| formula | space group | case | method | remark | result |
|---|---|---|---|---|---|
| ordered CdTe0.75Se0.25 | Pmm2, #25 | Sb at the Te position (Sb_Te) | r²SCAN+rVV10, against HSE06's band edges | - | acceptor ionization energy 0.63 eV; trap depth of the deepest defect level, relative to the nearest band edge 0.63 eV |
| Cd1 Hf1 N2 | P3m1, #156 | - | DFT-r2SCAN | - | net magnetic moment μ 0.00 μB per atom |
| Mg(BF4)F | C2/c | - | DFT-r2SCAN | - | theoretical density 2.67 g/cm³; energy relative to competing phases 16 meV/atom; energy of cohesion 5.12 eV/atom |
| ordered Hf0.5Ti0.5C | R-3m, #166 | B at an interstitial site (B_i) | DFT-r2SCAN | - | B binding energy (one added atom) -1.30 eV; lattice volume expansion due to a single boron interstitial 6.9 Å3; B-induced change in net cell magnetic moment (one atom added) 0.00 μB |
| N4 Sc5 Zr1 | C2/m, #12 | - | DFT-r2SCAN | - | formation energy from the elements -1.71 eV/atom |
| Al2 C1 S1 | I-42d, #122 | Be at the Al position (Be_Al) | the study of a defect (r²SCAN, along one configuration coordinate) | - | HR factor of the defect 8.3; room-temperature linewidth of the acceptor emission band 0.46 eV |
| Al3 Cu7 La2 | P2/m, #10 | - | DFT-r2SCAN | - | surface energy for the energetically favored orientation and termination 0.91 J/m2 |
| Br6 Ce1 Na1 Rb2 | Fm-3m, #225 | - | r²SCAN+rVV10 | - | cell volume per atom 36.6 A^3/atom |
| As2 Ca1 Ni1 | Cmcm, #63 | - | DFT-r2SCAN | - | net magnetic moment μ 0.00 μB per atom |
| Sr3Rh8B6 | Fmmm | - | DFT-r2SCAN | −0.71 eV on another face | adsorption energy E_ads of H at the r2SCAN level -1.22 eV |
| P2 Te3 | R-3m, #166 | - | r²SCAN+D4 | - | bulk modulus K 35 GPa |
| La8Ir24Ga15Al | Cmm2 | - | DFT-r2SCAN | - | shear modulus G 92 GPa; tensile modulus 235 GPa |